Compound, Space group, Theory, Calculated band gap [eV], experiment
Sr3CaTi4O12 (strontium calcium titanium oxide), P4/mmm, HSE06, 3.37, -
Sb2Se3, R-3m, HSE06+D3, 0.00, Sb2Se3 (phase not stated): band gap 1.18 eV (direct)